1. LaRh(010)/Ca2SnO4(010): r2SCAN+rVV10 (remark: this method failed a lab check: work of separation) work of separation W_sep 2.22 J/m^2
2. Mg(0001)/LiTl(111): r2SCAN+rVV10 work of separation W_sep 1.22 J/m^2, d_min (film–substrate) 2.84 angstrom, contact potential difference 0.0636 eV
3. cubic TaN(100)/NbTe4(100): r2SCAN+rVV10 work of separation W_sep 1.16 J/m^2, d_min (film–substrate) 2.85 angstrom, contact potential difference -2.00 eV
4. In(101)/YOF(0001) interface: r2SCAN+rVV10 (remark: this method failed a lab check: a work of adhesion's change between two substrates) work of separation W_sep 0.320 J/m^2, work of adhesion (limited to the metal's work of cohesion) 0.319 J/m^2, Young's contact angle 112 deg
5. Immm Na2PtO2(011) on F-43m InP(110): r2SCAN+rVV10 work of separation W_sep 0.430 J/m^2, d_min (film–substrate) 2.77 angstrom, interface dipole potential step ΔV -1.98 eV
6. BaZrN2(001)/BP(100): r2SCAN+rVV10 work of separation W_sep 1.31 J/m^2, d_min (film–substrate) 1.37 angstrom
7. BaS(100)/WS2(0001): r2SCAN+rVV10 work of separation W_sep 0.359 J/m^2, d_min (film–substrate) 3.37 angstrom, interface dipole potential step ΔV -0.381 eV
8. Al(111)/La3TaO7(100), fit 3: r2SCAN+rVV10 (remark: this method failed a lab check: work of separation) work of separation W_sep 0.740 J/m^2
9. V(100)/NdB6(111): r2SCAN+rVV10 work of separation W_sep 2.98 J/m^2, d_min (film–substrate) 2.04 angstrom, contact potential difference -0.273 eV
10. SrMg(100)/Ni2B(110): r2SCAN+rVV10 work of separation W_sep 3.11 J/m^2, d_min (film–substrate) 2.42 angstrom, contact potential difference -1.35 eV
11. TiGe2(010)/bcc W(110), fit 3: r2SCAN+rVV10 work of separation W_sep 4.06 J/m^2, d_min (film–substrate) 2.56 angstrom, contact potential difference -0.418 eV
12. ferroelectric orthorhombic ZrO2(100)/ZnO(10-10), fit 2: r2SCAN+rVV10 work of separation W_sep 1.70 J/m^2, d_min (film–substrate) 1.96 angstrom, interface dipole potential step ΔV 0.330 eV
13. YbHg(100)/CaWO4(001): r2SCAN+rVV10 (remark: this method failed a lab check: work of separation) work of separation W_sep 2.19 J/m^2
14. YNi2(111)/Cu(100), fit 4: r2SCAN+rVV10 work of separation W_sep 3.07 J/m^2, d_min (film–substrate) 2.40 angstrom, contact potential difference -0.887 eV
15. I4/mmm Ca4P2O(001) on F-43m YNiBi(110), fit 2: r2SCAN+rVV10 work of separation W_sep 1.00 J/m^2, d_min (film–substrate) 2.85 angstrom, interface dipole potential step ΔV -0.878 eV
16. PdGa(110)/cubic PbTiO3(110): r2SCAN+rVV10 (remark: this method failed a lab check: work of separation) work of separation W_sep 1.08 J/m^2
17. P-3m1 CaMg2N2(0001) on R-3m Sr3V2O8(0001): r2SCAN+rVV10 work of separation W_sep 0.822 J/m^2, d_min (film–substrate) 2.10 angstrom, interface dipole potential step ΔV 2.27 eV
18. CoAl(110)/K3P(10-10): r2SCAN+rVV10 (remark: this method failed a lab check: work of separation) work of separation W_sep 0.670 J/m^2
19. Pm-3m VIr3(111) on P63/mmc Er(0001): r2SCAN+rVV10 work of separation W_sep 4.44 J/m^2, d_min (film–substrate) 2.65 angstrom, contact potential difference 2.04 eV
20. I4/mmm Nd2O2Te(101) on Fm-3m CaS(100): r2SCAN+rVV10 work of separation W_sep 0.858 J/m^2, d_min (film–substrate) 2.37 angstrom, interface dipole potential step ΔV -0.947 eV
21. Na(110)/Ni3Si(110): r2SCAN+rVV10 work of separation W_sep 1.69 J/m^2, d_min (film–substrate) 2.75 angstrom, contact potential difference -1.52 eV
22. Sn(110)/Mo2B(211): r2SCAN+rVV10 work of separation W_sep 2.76 J/m^2, d_min (film–substrate) 2.32 angstrom, contact potential difference -0.203 eV
23. Au(100)/NbAs(103), fit 3: r2SCAN+rVV10 work of separation W_sep 1.88 J/m^2, d_min (film–substrate) 2.51 angstrom, contact potential difference 0.227 eV
24. PtSe2(0001)/LaNi2(111): r2SCAN+rVV10 work of separation W_sep 2.17 J/m^2, d_min (film–substrate) 2.23 angstrom, contact potential difference 1.75 eV